First-principles data

compound, space group, system, functional, calculated HOMO-LUMO gap [eV]
Al7P2As5, "I-4m2, no. 119", "neutral antisite Al on the As sublattice (site 2 of 3), 70 atoms per supercell", PBEsol, 0.293